MoTc2Si [Fm-3m, no. 225], single iron impurity atom by DFT-r2SCAN -> E_sol(Fe_Tc) 0.79 eV, ΔH_sol(Fe on Tc site) at saturation 0.81 eV, misfit volume of substitutional iron on the technetium sublattice -3.5 Å³